Calculated properties

With WC, we obtain for Hf1 Pd4 Zn5 [P4/mmm, no. 123] (remark: doubtful: it includes the strain energy of another functional's geometry) an energy of formation of -0.49 eV per atom.
With PET-OMat-S (machine-learned potential), we obtain for Au6 Mg2 Pd1 [C2/m, no. 12] an energy of formation of -0.41 eV per atom.